{"formula": "Ti6CN2", "sg": "P4_2/mnm", "case": "double counting: fixed, kelvin: 600", "xc": "r²SCAN+DMFT at 600 K with a fixed double counting", "remark": "with mostly assumed scattering", "paramagnetic DMFT electronic thermal conductivity at 600 K [W m-1 K-1]": 24.6}